formula & symmetry & system & method & remark & result \\
\hline
the reaction Me-amd* → CH3NC(CH3)NCH2* + H* on Ni/Si-terminated NiSi(010) (axes b < a < c) & - & Me-amd: N,N'-dimethylacetamidinate & harmonic transition-state theory on rev-vdW-DF2 & this method missed its lab check on barriers; the barrier may be too low, as DFT didn't follow the whole path & log10 of the forward rate constant in s⁻¹ at 200 °C 1.9; log10 of the forward rate constant in s⁻¹ at 300 °C 3.7; log10 of the forward rate constant in s⁻¹ at 400 °C 5.0; log10 of the reverse rate constant in s⁻¹ at 300 °C, per site at unit coverages 0.1 \\
Al(dmap)(CH3) adsorbed on Al-terminated Ni2Al3(10-11) & - & dmap: 1-dimethylamino-2-propoxide & rev-vdW-DF2 & - & shortest bond between an Al atom of the adsorbate and an Al atom of the surface 2.54 Å; d(O_ads–Al_surf), shortest 1.93 Å; r(Al–C) within the adsorbate 1.99 Å; largest C-C bond length inside the adsorbate 1.54 Å; r(Al–O) within the adsorbate 1.89 Å; r(C–O) within the adsorbate 1.45 Å \\
dissociation of adsorbed H$_2$ into 2 adsorbed H on Ru(0001) precovered with 1.9 N,N'-dimethylacetamidinate per nm² & - & 1.59 nm² cell, Me-amd: N,N'-dimethylacetamidinate & RPBE//rev-vdW-DF2 & the top lies below the separated reactants or products & activation energy from the adsorbed reactant -0.15 eV; activation energy of the reverse reaction from the separately adsorbed products 0.93 eV; transition-state energy referenced to the vapor-phase reactant -0.28 eV \\
amorphous Ga-Zn mixed oxide with a molar Ga-to-Zn ratio of 1:1 & - & O atom (bonded to 1 Ga and 3 Zn; 2.69 Å from the defect) at interstitial H (charge -1; as H on metal; nearest metals Zn at 1.7 Å, Zn at 1.7 Å, Ga at 3.1 Å, Ga at 3.2 Å and Ga at 3.4 Å) & r²SCAN & not checked against measurements; a learned potential made the glass; usually not the lowest form at this charge; without the cell's charged background, about 0.2 eV higher per unit of positive charge; with the core hole its sign may differ & initial-state chemical shift of the O 1s binding energy from its mean in the defect-free film 0.07 eV; change in the atom's initial-state O 1s binding energy on introducing the defect -0.28 eV \\
amorphous In-Zn mixed oxide with a molar In-to-Zn ratio of 1:3 & - & O atom (of those within 4 Å) whose 1s level changes most at an O vacancy holding one H (charge -1; with two electrons trapped on metals) & HSE06 ΔSCF on r2SCAN geometries & not checked against measurements; a learned potential made the glass; most sites may ionize in a larger cell; some sites aren't minima in HSE06; some sites include a lasting rearrangement of the glass; most sites are probably less stable than at charge +1 & O 1s XPS BE shift variability between sites (1 SD, n = 27) 0.59 eV \\
TiC & Fm$\bar{3}$m & Os at an interstitial site & optB86b-vdW on r2SCAN geometries & not checked against measurements & E$_{sol}$(Os) vs. bulk Os 8.76 eV \\
the gas-phase protolysis Ni(CH2CHCH2)2 + CH3C(O)OH → Ni(CH2CHCH2)(CH3C(O)O) + CH3CHCH2 & - & - & PBE0-D3(BJ)//ωB97X-D3(BJ) & the same calculation in ωB97M-V missed its lab check on transition metals' reaction enthalpies & 298 K reaction enthalpy -34.0 kJ mol⁻¹ \\
transition state (TS) of the gas-phase silylation Sc(N(CH$_3$)$_2$)3 + SiH$_4$ → Sc(N(CH$_3$)$_2$)2(SiH$_3$) + HN(CH$_3$)$_2$ & - & on the S = 0 spin surface & ωB97X-D3(BJ) & - & breaking scandium–nitrogen bond distance 2.10 Å; MBO of the breaking Sc–N bond 0.52; breaking hydrogen–silicon bond distance 1.82 Å; MBO of the breaking H–Si bond 0.50; interatomic distance R(Sc-Si) of the incipient bond 2.83 Å; Mayer bond order of the incipient Sc···Si bond 0.43 \\
antipolar ZrO$_2$ (orthorhombic, Pbca, No. 61) with site occupancies of 3.12% Y (cation) and 1.56% H (anion) & - & 0 GPa, Zr$_{31}$YO$_{63}$H quasirandom supercell, single configuration & r²SCAN & not checked against measurements & energy difference from the polar Pca2_1 phase, E − E(Pca2_1) -7.8 meV per formula unit \\
surface-hydroxylated m-HfO$_2$(001) (7.6 OH_br/nm²) & - & Mo atom (in MoO2; bonded to 2 O, and to 3 O of the surface) of the adsorbed product of the step O-H* + O-MoO2Cl* → (O)2MoO2* + HCl (earlier: MoO2Cl2 binds at O-H and loses Cl as HCl), adsorbate coverage of 0.95 per nm² & r2SCAN on r2SCAN+rVV10 geometries & the product may have lower forms & Mo Bader charge (ground state) 2.69 e \\
grain-boundary La in bcc Mo, S3 (112)[1$\bar{1}$0] symmetric tilt boundary & - & solute coverage of one atom per 0.73 nm² & RPBE & only its sign in r2SCAN was checked against measurements & Rice-Wang change in cleavage work per impurity atom (negative when embrittling), impurity at its minimum-energy site on either cleaved surface -4.10 eV \\
amorphous Ga-Zn mixed oxide with a molar Ga-to-Zn ratio of 1:2 & - & Zn atom (bonded to 3 O; to 4 O without the defect; 1.79 Å from the defect) at an O vacancy holding one H (charge -1; as H on metal; the missing O was bonded to 4 Zn; nearest metals Zn at 1.8 Å, Zn at 1.8 Å, Zn at 2.0 Å, Zn at 2.2 Å and Ga at 3.1 Å) & r²SCAN & not checked against measurements; a learned potential made the glass; it may ionize in a larger cell; metals trap two of the electrons, and in HSE06 such forms are almost never as stable as charge +1; without the cell's charged background, about 0.2 eV higher per unit of positive charge; with the core hole its sign may differ & initial-state chemical shift of the Zn 1s binding energy from its mean in the defect-free film 0.36 eV; change in the atom's initial-state Zn 1s binding energy on introducing the defect 0.45 eV \\